According to rev-vdW-DF2, MgCd<sub>3</sub>Se<sub>4</sub> in #121 has a density of 4.96 g/cm³ and an energy above competing phases of 5 meV/atom.